Simulation summary

| Formula | System | Method | Remark | Energy relative to adsorbed H [eV] |
|---|---|---|---|---|
| H occupying an interstitial site under the Si-terminated (021) face of C49-TiSi2 | axes a < c < b, the most weakly bound atom of an adsorbed layer of 9.8 H atoms/nm² (8 per cell), with the others left on the surface, most stable site up to 2.37 Å deep | r2SCAN+rVV10 on rescaled rev-vdW-DF2 geometries | the same calculation in rev-vdW-DF2 missed its lab check on pure metals; the real surface would probably be partly covered by its own adatoms; metastable, as a structure with another adatom moved lies lower | 1.07 |
| subsurface H interstitial in Ru(10-10) | 7 H adatoms per cell (10.1 nm⁻²), the most weakly bound one moved to its preferred site between 2.15 and 4.3 Å deep while the rest remain adsorbed | RPBE on rescaled rev-vdW-DF2 geometries | the same calculation in rev-vdW-DF2 missed its lab check on pure metals | 0.74 |